Task: estimate the DFT-r2SCAN result for orthorhombic MnSe (manganese selenide) [Amm2, No. 38].
Answer: total magnetic moment per atom 0.00 μB/atom